First-principles data

RhLa2O4 [I4/mmm, no. 139] by r²SCAN => largest atomic moment 0.70 μB, magnetisation 0.00 T, size of the spin polarisation at Fermi level 0.00 %, lead of parallel spins over the best other order -5 meV per magnetic atom